{"formula": "SiO2", "sg": "P6222", "case": "-0.75% uniaxial strain along [0001]", "xc": "BKS (force field)", "strain energy [meV atom⁻¹]": 0.245, "σ (uniaxial, tension positive) [GPa]": -0.751}